{"formula": "La3Ni", "sg": "Pnma", "xc": "rVV10", "magnetic moment [Bohr magnetons per atom]": 0.00}
{"formula": "alpha-IrLi2O3", "xc": "PBE+D3", "remark": "in its own antiferromagnetic order", "magnetic moment [Bohr magnetons per atom]": 0.00}
{"formula": "Ge3Zr5", "sg": "P63/mcm", "xc": "GGA-PBE", "magnetic moment [Bohr magnetons per atom]": 0.00}
{"formula": "cubic Co3O4", "xc": "vdW-DF3-opt2", "remark": "in its own antiferromagnetic order", "magnetic moment [Bohr magnetons per atom]": 0.00}